crystal	symmetry	case	functional	remark	static permittivity	observed
orthorhombic ZnSiN2	-	ε_biax = +0.5% in the (001) plane	r2SCAN+D3(BJ)	-	9.3	-
NaLiCa2SbP	Pm, monoclinic	-	PBEsol	doubtful	11.8	-
monoclinic Ba2BiTaO6	-	-	r2SCAN	-	106.6	-
In4HfO8	C2/m, monoclinic	-	PBEsol	-	13.8	-
scheelite HfGeO4	-	under uniaxial strain of +2.4% in the [100] direction, other dimensions fixed	PBEsol	-	18.2	-
scheelite LuNbO4	-	-	PBEsol	-	23.2	LuNbO4 (C2/c): static permittivity = 17.4 (ceramic, microwave frequency (GHz))
SrCu2SiSSe3	P1, triclinic	-	r2SCAN	-	11.6	-
Be2Zn4S2Te3Se	C2, monoclinic	-	PBEsol	-	10.6	-
tetragonal CsN3	-	-	r2SCAN+D3(BJ)-ATM	-	5.5	-
SrAl2TeSe3	Aem2, orthorhombic	-	r2SCAN	-	9.6	-
CsAgOsO4	I-4, tetragonal	-	r2SCAN	doubtful	6.5	-
Sr4SbPBr2	I-4m2, tetragonal	at a pressure of 4 GPa	r2SCAN	doubtful	11.5	-